## ZnBr adsorbate on Mo(110)
rev-vdW-DF2 results
remark: this method missed its lab check
formation energy E_f with respect to solid zinc and gaseous HBr and H₂: -2.13 eV

## low-cristobalite SiO₂ (101) facet terminated by single silanols at 4.9/nm², O atom (in C9H17HfN2O3; bonded to H and O; donating an H bond to O) of the adsorbed product of the step O-Hf(C5H5)(NMe2)2* + O3 → O-Hf(C5H5)(NMe2)(NMeCH2-OOOH)* (earlier: HfCp(NMe2)3 binds at O-H and loses NMe2 as HNMe2), θ = 0.61 nm⁻²
r2SCAN ΔSCF on r2SCAN+rVV10 geometries results
remark: its lab check passed, but had no case like this; the product may have lower forms; less sure, as electrons probably drifted into a level that the hole pulls down
O 1s binding energy (referenced to the vacuum level of the adsorbate-free surface, calibrated to one measured line): 539.11 eV
ΔBE(O 1s) vs. the substrate peak: 1.14 eV
O 1s core-level shift from the substrate line (final-state part only): -0.25 eV